| crystal | symmetry | system | functional | remark | result | observed |
|---|---|---|---|---|---|---|
| ordered In₀.₂Al₀.₈As | No. 20 | - | DFT-HSE06 | - | calculated minimum direct band gap 2.13 eV | - |
| YScO₂(O₂) | No. 8 | element: O, site: O3 | BSE on r²SCAN | - | BSE depth of the lowest-energy O K-edge XAS peak below the CBM 3.8 eV; linear dichroism in O K-edge XAS 14.96 Mb | - |
| Pb₂FeNbO₆ | No. 146 | - | r²SCAN+U | - | volumetric mass density 8.40 g/cm^3; energy relative to competing phases 29 meV atom⁻¹ | PbNb0.5Fe0.5O3 (alloy, rhombohedral perovskite, R3m): density 8.47 g/cm³ (ceramic, 298 K, X-ray density, X-ray diffraction) |
| Cr₂SiO₅ | No. 2 | (010)-oriented surface | DFT-r2SCAN | - | surface energy per unit area 1.50 J m-2 | - |
| SrSc₄O₆ | No. 12 | - | DFT-r2SCAN | - | energy width ΔE of the transparent range above the lowest plasmon resonance 3.13 eV; hyperbolic window width ΔE 0.82 eV; chroma 69; L* 72; CIELAB a* 5; CIELAB yellow-blue coordinate b* 69 | - |
| ScHfN₂ | No. 123 | spin-orbit: if heavy | the Boltzmann equation for a metal (on r²SCAN's electron-phonon coupling, with PBEsol's spin-orbit correction) | - | resistivity due to phonon scattering at 300 K, calculated with the r2SCAN functional and any correction for spin-orbit interaction 10.22 micro-ohm cm; r2SCAN electron-phonon resistivity at 300 K in the lowest-resistivity direction, including any SOC correction 9.68 micro-ohm cm; maximum-to-minimum directional resistivity ratio from r2SCAN with any spin-orbit coupling correction 1.09; conduction-electron mean free path at 300 K calculated with r2SCAN plus any correction for spin-orbit interaction 11.0 nm; r2SCAN Drude scattering time τ of electrons at 300 K, including any SOC correction 10.3 fs; 300 K resistivity of 8-nm-wide square nanowires from r2SCAN, corrected for spin-orbit interaction where applicable 19.1 micro-ohm cm | - |
| ordered Sb₂Se₀.₇₅S₂.₂₅ | No. 2 | - | r²SCAN+rVV10 | - | volumetric mass density 4.91 g/cm^3; energy relative to competing phases 4 meV atom⁻¹; energy of cohesion 3.22 eV per atom | - |
| Li₂ScZrSb₈O₁₅N | No. 5 | gap: HSE06, wavelength: 589, thickness: 500 | r²SCAN+rVV10 with independent particles and HSE06's gap, where absorption reaches 1 per μm | by direct transitions alone, 0.22 eV above the indirect gap | photon energy at which the absorption coefficient reaches 1 μm⁻¹ 3.31 eV | - |
| strontium digermanide | No. 141 | - | DFT-r2SCAN | - | magnetic moment per atom 0.00 Bohr magnetons per atom | - |
| MgInBr3 | Pnma | - | DFT-HSE06 | - | calculated minimum direct band gap 2.88 eV | - |
| MgZn4S5 | I-4 | - | DFT-r2SCAN | - | magnetic moment per atom 0.00 Bohr magnetons per atom | - |
| FeCoB2 | Pmmn | - | DFT-r2SCAN | - | formation enthalpy -0.26 eV per atom | - |